With DFT (PBEsol), we obtain for the niobium molybdenum nitride NbMoN in P3m1, no. 156 a C13 of 235.4 GPa, a C33 of 424.2 GPa, a C44 of 93.55 GPa, a polycrystalline Poisson's ratio ν (Hill average) of 0.330, a polycrystalline P-wave velocity of 6.611 km/s and a shear sound speed (polycrystalline) of 3.330 km/s.

Calculations on TiPd4Ni3Ge4 in P-42m with DFT (PBEsol) yield a C13 of 147.8 GPa, a C33 of 256.7 GPa, a C44 of 11.87 GPa, a highest spin moment of any atom of 0.104 μB, a polycrystalline Poisson's ratio ν (Hill average) of 0.461 and a polycrystalline P-wave velocity of 4.461 km/s.

Calculations on the Mo-Pt-Ni compound MoPtNi2 in I4/mmm, no. 139 with DFT (PBEsol) yield a C13 of 220.3 GPa, a C33 of 330.6 GPa, a C44 of 155.9 GPa, a polycrystalline Poisson's ratio ν (Hill average) of 0.327, a polycrystalline P-wave velocity of 5.551 km/s and a shear sound speed (polycrystalline) of 2.812 km/s.

With vdW-DF3-opt1, we obtain for CsIBr2 in R-3m, no. 166 a C13 of 4.94 GPa, a C33 of 38.65 GPa, a C44 of 5.82 GPa, a polycrystalline Poisson's ratio ν (Hill average) of 0.287, a polycrystalline P-wave velocity of 2.273 km/s and a shear sound speed (polycrystalline) of 1.243 km/s.